HSE06 on r2SCAN+rVV10 geometries predicts that Li/P co-substituted GaN in the layered hexagonal phase, kept flat, with cation-site fractions of 4.17% and 4.17%, respectively (fully relaxed Ga44Li2P2N48 supercell, one special quasi-random structure) (remark: not checked against measurements) has an energy relative to the wurtzite-type (B4) structure of 460.2 meV per formula unit.

PBEsol gives layered hexagonal (held flat) ZnO with Na on 16.7% of the cation sites and Y on 16.7% of the cation sites (stress-free, one quasi-random Zn32Na8Y8O48 cell) (remark: not checked against measurements) an energy relative to the wurtzite-type (B4) structure of 42.7 meV per formula unit.

r2SCAN predicts that zinc blende Zn0.67Mg0.33O with Hf on 4.17% of the cation sites and compensating vacancies on 4.17% of the cation sites (stress-free, one quasi-random Zn28Mg16Hf2O48 cell) (remark: not checked against measurements) has an energy relative to the wurtzite-type (B4) structure of 36.4 meV per formula unit.

r2SCAN predicts that layered hexagonal (held flat) BeO with Zn on 25% of the cation sites (stress-free, one quasi-random Be36Zn12O48 cell) (remark: not checked against measurements) has an energy relative to the wurtzite-type (B4) structure of 245.2 meV per formula unit.

r2SCAN gives zinc-blende Al0.75Sc0.25N co-doped with 8.33% Ti on the cation sublattice and 8.33% C on the anion sublattice (fully relaxed Al32Sc12Ti4C4N44 supercell, one special quasi-random structure) (remark: not checked against measurements) an energy relative to the wurtzite-type (B4) structure of 117.9 meV per formula unit.

r2SCAN+rVV10 predicts that zb-BeO:Zn with Zn on 50% of cation sites (fully relaxed Be24Zn24O48 supercell, one special quasi-random structure) (remark: not checked against measurements) has an energy relative to the wurtzite-type (B4) structure of 10.2 meV per formula unit.

PBEsol gives Cd-substituted ZnS in the layered hexagonal phase, kept flat, with Cd at 16.7% cation-site occupancy (fully relaxed Zn40Cd8S48 supercell, one special quasi-random structure) (remark: not checked against measurements) an energy relative to the wurtzite-type (B4) structure of 314.0 meV per formula unit.

PBEsol gives zinc blende AlN co-doped with 4.17% Zn and 4.17% Ge on the cation sites (fully relaxed Al44Zn2Ge2N48 supercell, one special quasi-random structure) (remark: not checked against measurements) an energy relative to the wurtzite-type (B4) structure of 46.4 meV per formula unit.

LDA predicts that AlN in the NaCl (B1) structure containing 8.33% iron on the metal sites (fully relaxed Al44Fe4N48 supercell, one special quasi-random structure) (remark: the same calculation in r2SCAN+rVV10 missed its lab check; an electronic state is unsure) has an energy relative to the wurtzite-type (B4) structure of 103.8 meV per formula unit.

r2SCAN gives zinc blende AlN co-doped with 8.33% Sr and 8.33% Sn on the cation sites (fully relaxed Al40Sr4Sn4N48 supercell, one special quasi-random structure) (remark: not checked against measurements) an energy relative to the wurtzite-type (B4) structure of 30.8 meV per formula unit.

HSE06 on r2SCAN+rVV10 geometries gives rock salt-type Al0.67Sc0.33N:Mg,Si (2.08% Mg, 2.08% Si, relative to all cations) (fully relaxed Al30Sc16SiMgN48 supercell, one special quasi-random structure) (remark: the same calculation in r2SCAN+rVV10 missed its lab check) an energy relative to the wurtzite-type (B4) structure of 115.6 meV per formula unit.

LDA gives layered h-Al0.67Sc0.33N (constrained flat) doped with 8.33 cat.% Ti and with C on 8.33% of the anion sites (fully relaxed Al28Sc16Ti4C4N44 supercell, one special quasi-random structure) (remark: not checked against measurements) an energy relative to the wurtzite-type (B4) structure of 18.0 meV per formula unit.

LDA gives rock salt-type AlN:Sr,Zr (8.33% Sr, 8.33% Zr, relative to all cations) (fully relaxed Al40Sr4Zr4N48 supercell, one special quasi-random structure) (remark: the same calculation in r2SCAN+rVV10 missed its lab check) an energy relative to the wurtzite-type (B4) structure of 281.0 meV per formula unit.

PBEsol gives rock salt-type AlN:Sr,Hf (4.17% Sr, 4.17% Hf, relative to all cations) (fully relaxed Al44Sr2Hf2N48 supercell, one special quasi-random structure) (remark: the same calculation in r2SCAN+rVV10 missed its lab check) an energy relative to the wurtzite-type (B4) structure of 261.4 meV per formula unit.

r2SCAN+rVV10 gives zinc blende GaN with Zn on 25% of the cation sites and Mo on 8.33% of the cation sites (stress-free, one quasi-random Ga32Zn12Mo4N48 cell) (remark: not checked against measurements; an electronic state is unsure; a structure has almost no gap, so the k-mesh may be too coarse) an energy relative to the wurtzite-type (B4) structure of -35.0 meV per formula unit.